Simulation summary

Calculations on interstitially segregated C at the Σ3 (111)[11̄0] STGB in bcc W (uniaxial tensile strain along the GB normal at 0 K with fixed transverse dimensions, one carbon atom per 0.17 nm² of GB, bicrystal of 30 sites, 4.5 Å wide at its narrowest, 14 Å between GBs) with DFT-r2SCAN (remark: not checked against measurements; the boundary with C gave way in part first, so it may depend much on the loading steps; too small to tell from the scatter between runs) yield a relative change in ideal tensile strength σ_max from the clean-boundary value of 1.4 %.
Calculations on substitutional Hg at the Σ5(210)[001] symmetric tilt grain boundary in fcc Al (uniaxial tensile strain along the GB normal at 0 K with fixed transverse dimensions, one mercury atom per 0.18 nm² of GB, bicrystal of 32 sites, 4.0 Å wide at its narrowest, 15 Å between GBs) with RPBE (remark: not checked against measurements) yield a relative change in ideal tensile strength σ_max from the clean-boundary value of -45.5 %.
Calculations on Te substituting for Cu at the Σ5 (210)[001] symmetric tilt grain boundary in fcc Cu (one Te atom per 0.14 nm² of boundary, pulled along its normal at 0 K with the lateral lattice held, 30-site bicrystal 3.6 Å across at its narrowest with boundaries 12 Å apart) with DFT-PBEsol (remark: not checked against measurements) yield a relative change in ideal tensile strength σ_max from the clean-boundary value of -43.8 %.
With RPBE, we obtain for C_i at the Σ9(114)[11̄0] STGB in bcc Mo (uniaxial tensile strain along the GB normal at 0 K with fixed transverse dimensions, one carbon atom per 0.21 nm² of GB, bicrystal of 36 sites, 4.5 Å wide at its narrowest, 14 Å between GBs) (remark: not checked against measurements) a relative change in ideal tensile strength σ_max from the clean-boundary value of 36.6 %.